According to HSE03, a (11-20) slab of rubidium palladium fluoride RbPdF6 in No. 166 (thickness t = 3.9 Å) (remark: doubtful: it includes the strain energy of another functional's geometry) has a γ_surf of 0.06 J m⁻².

At the r2SCAN level, the point defect Si_Ga (next to 1 Fe and 10 Ga) in intermetallic MnFeGa12 in No. 38 (sublattice concentration 1/24) shows an a-axis lattice constant of 8.918 Å, a lattice parameter b of 7.353 Å, a cell length c of 6.539 Å, an average distance from the impurity site to the 11 nearest atoms of 2.753 Å and an atomic volume change ΔΩ/Ω0 of -0.028 %.